Ga2AlN2P [Imm2], +1% biaxial strain in the (010) plane | HSE06 hybrid DFT | calculated smallest direct gap 1.276 eV | median energy of the optical transitions 6.927 eV
MgAl2SnO6 [No. 164] | PBE0 | calculated smallest direct gap 2.464 eV
Na3VTe4 [No. 217] | HSE03 | calculated smallest direct gap 0.724 eV
CO [Pnma], at 0.5 GPa | HSE06+D3 | calculated smallest direct gap 7.424 eV | median energy of the optical transitions 12.77 eV